Simulation summary

Crystal & Symmetry & System & Theory & Ionization energy [eV] \\
\hline
MgAg$_{2}$GeS$_{4}$ & Pc & (010) facet & DFT (r2SCAN) & 6.02 \\